DFT results

Calculations on Zn₂AsBr (P3m1) with HSE03 (remark: doubtful: the step to a band edge, which was taken from another method's bands, may not hold here) yield a calculated electronic band gap of 0.0 eV.

With DFT (LDA), we obtain for AlTaO₄ (C2/m) a calculated electronic band gap of 3.9 eV.

With DFT (PBEsol), we obtain for Li₂ScTaRh₄ (R-3m) a calculated electronic band gap of 0.0 eV.

Calculations on ZrSnO₄ (P-3m1) ((0001) biaxial strain, ε = -0.75%) with SCAN yield a calculated electronic band gap of 2.8 eV.

Calculations on Li₂TaNbO₆ (R-3) ((0001) plane strained biaxially by +3%, remaining dimensions unchanged) with HSE06@PBE yield a calculated electronic band gap of 4.5 eV.

Calculations on a sheet of MoReS4 (-3% biaxial strain in its plane) with DFT (PBE) yield a calculated electronic band gap of 0.0 eV.

Calculations on Hf2ZrCN2 (P-3m1) with DFT (r2SCAN) yield a calculated electronic band gap of 0.0 eV.

Calculations on Mg₃PAs (Pmm2) ((010) biaxial strain, ε = +3%) with HSEsol yield a calculated electronic band gap of 1.9 eV.